DFT results

| compound | symmetry | method | remark | average volume per atom [Å^3/atom] |
|---|---|---|---|---|
| Pd5PtGe8 | P2/m | MACE-MPA-0 (machine-learned potential) | - | 17.9 |
| Pt5In | C2/m | PBEsol | - | 15.7 |
| Ti₂TaWCo₈Ni₄ | Fmm2 | PET-OMat-S (machine-learned potential) | - | 11.7 |
| Mo₃WSi₄Ge₄ | Immm | PET-OMat-S (machine-learned potential) | - | 14.5 |
| NbWGe₄ | C2/m | PBEsol | - | 15.4 |
| CuZrP₂ | P4/nmm | r2SCAN | - | 15.1 |
| SrTe₃ | P4̄2₁m | HSE06 | - | 33.2 |
| V₆TeSe | Pm3̄ | r²SCAN-L | - | 13.9 |
| Sc₄Au₂HgAl | C2/m | PBEsol | - | 19.5 |
| Sr2PAt | R-3m | r2SCAN | - | 36.1 |
| SnTe2 | P-3m1 | PET-OMat-S (machine-learned potential) | doubtful: it relaxed to a cell whose proportions differ from the given one's by over 8% | 31.7 |
| Sc₂S₃ | Fddd | r²SCAN+D3(BJ) | - | 20.9 |